Within WC, Pd2La2Ca in #127 (remark: doubtful: it includes the strain energy of another functional's geometry) is found to have a ΔEf of -0.64 eV per atom. GaAl4PAs4 in Imm2 was studied in HSE06, where its ΔEf equals -0.61 eV per atom. Ag3Cl4F2 in #44 was studied in LDA (remark: doubtful: it includes the strain energy of another functional's geometry), where its ΔEf equals -0.69 eV per atom. ordered Mg6ZnIn1.5Ga0.5 in #174 was studied in MS2 (remark: doubtful: it includes the strain energy of another functional's geometry), where its ΔEf equals -0.10 eV per atom. Ru3CoSc4C8 in #121 was studied in SevenNet-0 (machine-learned potential), where its ΔEf equals -0.27 eV per atom. GaMnZr2Hf3Sb2 in #38 was studied in vdW-DF2, where its ΔEf equals -0.19 eV per atom. Ni3W in #223 was studied in PBEsol, where its ΔEf equals -0.09 eV per atom. InPt2Ba in #166 was studied in SevenNet-0 (machine-learned potential), where its ΔEf equals -0.70 eV per atom.